{"compound": "Sc4Se2S", "space_group": "Cmmm", "method": "r2SCAN", "bulk modulus B_0 [GPa]": 78}
{"compound": "Bi₅AgNi₄", "space_group": "Cmcm", "method": "r2SCAN+rVV10", "bulk modulus B_0 [GPa]": 97}
{"compound": "Ga₂Co₃Ge", "space_group": "Pmma", "method": "r2SCAN", "bulk modulus B_0 [GPa]": 178}
{"compound": "scheelite-type CaMoO4", "space_group": "I41/a", "method": "r2SCAN", "bulk modulus B_0 [GPa]": 85, "observed": "bulk modulus = 81 GPa (powellite, single crystal, 298 K, adiabatic)"}
{"compound": "Au₂Pt", "space_group": "P3̄m1", "method": "r2SCAN+rVV10", "bulk modulus B_0 [GPa]": 205}
{"compound": "WTiN₂", "space_group": "Pnma", "method": "r2SCAN", "bulk modulus B_0 [GPa]": 347}
{"compound": "Li3VO4", "space_group": "Pmn21", "method": "r2SCAN+rVV10", "bulk modulus B_0 [GPa]": 72}
{"compound": "ErPt2Ga", "space_group": "P63/mmc", "method": "r2SCAN", "bulk modulus B_0 [GPa]": 150}
{"compound": "Al₂MnNiO₆", "space_group": "R3", "method": "r2SCAN+U", "bulk modulus B_0 [GPa]": 233}
{"compound": "LiInGeSe4", "space_group": "I-4", "method": "r2SCAN+rVV10", "bulk modulus B_0 [GPa]": 27}
{"compound": "Co₂MoTiSi₂", "space_group": "Pmn2₁", "method": "r2SCAN", "bulk modulus B_0 [GPa]": 232}
{"compound": "Sc₄O₃N₂", "space_group": "Cmcm", "method": "r2SCAN", "bulk modulus B_0 [GPa]": 189}